Computed values

## dipotassium hexafluorozirconate [P-31m]
SevenNet-l3i5 (machine-learned potential) results
elastic constant C44: 17.71 GPa
Poisson's ratio (Hill average): 0.317
longitudinal speed of sound in a polycrystal: 4.112 km/s
transverse speed of sound in a polycrystal: 2.131 km/s
elastic Debye temperature: 265.5 K

## BaLaCu2Ge2 (barium lanthanum copper germanide) [P-3m1]
PET-OMat-S (machine-learned potential) results
elastic constant C44: 22.64 GPa
Poisson's ratio (Hill average): 0.346
longitudinal speed of sound in a polycrystal: 3.648 km/s
transverse speed of sound in a polycrystal: 1.770 km/s
elastic Debye temperature: 204.2 K

## Sr-Pt-Ga compound SrPt2Ga3 [P6/mmm]
SevenNet-l3i5 (machine-learned potential) results
elastic constant C44: 18.35 GPa
Poisson's ratio (Hill average): 0.399
longitudinal speed of sound in a polycrystal: 3.405 km/s
transverse speed of sound in a polycrystal: 1.398 km/s
elastic Debye temperature: 174.4 K

## LiCaCl3 (lithium calcium chloride) [R3c]
SevenNet-0 (machine-learned potential) results
elastic constant C44: 8.67 GPa
Poisson's ratio (Hill average): 0.271
longitudinal speed of sound in a polycrystal: 3.882 km/s
transverse speed of sound in a polycrystal: 2.176 km/s
elastic Debye temperature: 249.5 K

## AgScZr2 [P4mm]
MACE-MPA-0 (machine-learned potential) results
elastic constant C44: 47.10 GPa
Poisson's ratio (Hill average): 0.319
longitudinal speed of sound in a polycrystal: 4.397 km/s
transverse speed of sound in a polycrystal: 2.268 km/s
elastic Debye temperature: 270.5 K

## ordered Al0.5In0.5AgO2 [P-3m1]
PET-OMAD-S+D3(BJ) (machine-learned potential) results
elastic constant C44: 8.79 GPa
Poisson's ratio (Hill average): 0.388

## Hf-Ag-Cu compound Hf2AgCu [P4mm]
PET-MAD-S 1.6 (machine-learned potential) results
elastic constant C44: 76.23 GPa
Poisson's ratio (Hill average): 0.313
longitudinal speed of sound in a polycrystal: 3.968 km/s
transverse speed of sound in a polycrystal: 2.070 km/s
elastic Debye temperature: 262.9 K

## BaRuNiAs2 [I-4m2]
SevenNet-0 (machine-learned potential) results
remark: doubtful: it relaxed to a cell whose proportions differ from the given one's by over 8%
elastic constant C44: 19.02 GPa
Poisson's ratio (Hill average): 0.364
longitudinal speed of sound in a polycrystal: 3.678 km/s
transverse speed of sound in a polycrystal: 1.703 km/s
elastic Debye temperature: 207.0 K

## CaAl2Ge2O8 [P-3]
PBEsol results
elastic constant C44: 29.92 GPa
highest zone-centre vibration of the computed cell: 1054 cm⁻¹
Poisson's ratio (Hill average): 0.322
longitudinal speed of sound in a polycrystal: 6.575 km/s
transverse speed of sound in a polycrystal: 3.367 km/s
elastic Debye temperature: 469.4 K

## Zn2Al2Se3Te2 [P-3m1]
PET-OMAD-S+D3(BJ) (machine-learned potential) results
elastic constant C44: 16.35 GPa
Poisson's ratio (Hill average): 0.291

## HfIrSn [F-43m]
r2SCAN results
elastic constant C44: 44.27 GPa
Poisson's ratio (Hill average): 0.361
longitudinal speed of sound in a polycrystal: 4.198 km/s
transverse speed of sound in a polycrystal: 1.959 km/s
elastic Debye temperature: 237.7 K

## HfZrZn2 [P4mm]
PET-OMAD-S (machine-learned potential) results
elastic constant C44: 67.67 GPa
Poisson's ratio (Hill average): 0.293
longitudinal speed of sound in a polycrystal: 4.104 km/s
transverse speed of sound in a polycrystal: 2.218 km/s
elastic Debye temperature: 282.1 K